As3 Bi1 In4 [P-43m, no. 215] by r²SCAN+rVV10 -> shear modulus 24 GPa, Young's modulus 62 GPa